Computed values

| crystal | symmetry | case | method | result |
|---|---|---|---|---|
| TaMoS4 | - | sheet, on the lattice of TaMoSe4 | PBE | work function 6.04 eV |
| cubic ScInSn | #216 | - | PBE | near-Fermi-level density of states (DOS, window half-width ≈ 0.2 eV) 1.049 states/eV per atom; ⟨vF⟩ 3.965 10⁵ m/s |
| tetragonal Ti6PtPd | #123 | - | PBE | V/N 16.2 Å^3/atom |
| tetragonal Hg4MgSeTe4 | #82 | -0.75% uniaxial strain along [110] | MACE-MPA-0 (machine-learned potential) | V/N 35.2 Å^3/atom |
| trigonal RuCoNiSi6 | #156 | - | PBE | near-Fermi-level density of states (DOS, window half-width ≈ 0.2 eV) 0.371 states/eV per atom |
| tetragonal Fe2Ni3Ag3 | #99 | - | PBE | V/N 13.9 Å^3/atom |
| monoclinic Pb2LaNbO6 | #12 | +0.5% biaxial strain in the (010) plane | PBE | E_strain 0.275 meV per atom; average of the two in-plane principal stresses (tension taken as positive) 0.776 GPa |
| Al3NP2 | I-4m2 | - | SevenNet-l3i5 (machine-learned potential) | lowest ω_opt(Γ) (< 0 if imaginary) 134.8 cm⁻¹ |